Computed values

## Al→Rh substitution (Al in place of Rh) at the Σ3 (112)[1-10] symmetric tilt GB in CsCl-structure RhAl, substituting on the most open Rh site, one antisite atom per 0.87 nm²
r²SCAN results
remark: not checked against measurements
impurity segregation energy with respect to a substitutional lattice site in bulk RhAl (negative if bound): -0.59 eV